Within PBE+D3(BJ), a 2D sheet of GaTe (gallium monotelluride) is found to have an ionization potential of 5.32 eV. Within GGA-PBEsol, Au1 Ge2 Rh1 in Pmn2_1, #31 is found to have a volume of 16.4 Å³ per atom. C1 Fe4 Sn1 Ti2 in P4/mmm, #123 (-2.4% biaxial strain in the (100) plane) was studied in DFT-LDA, where its volume equals 10.8 Å³ per atom. Within r²SCAN, Co2PdNiGe4 in Pm is found to have a density of states within about 0.2 eV of the Fermi level of 0.365 states/eV per atom. Within r²SCAN, LiInO2 (lithium indate) in P6_3/mmc, #194 is found to have a lowest optical phonon at the zone centre (negative if imaginary) of -120.5 cm⁻¹. Within GGA-PBEsol, Na2TaNbO6 in P4/mmm (-4.5% uniaxial strain along [100]) is found to have an energy relative to the unstrained cell of 40.55 meV/atom and a uniaxial stress, positive in tension of -24.87 GPa. A 2D sheet of As2 Ge3 P4 Si3 (+2% biaxial strain in its plane) was studied in GGA-PBEsol (remark: doubtful), where its ionization potential equals 5.62 eV. Within GGA-PBE, Ga1 In1 Te2 in I222, #23 (remark: doubtful: the gap is so narrow that the bands may be crossed or inverted) is found to have a calculated smallest direct gap of 0.132 eV.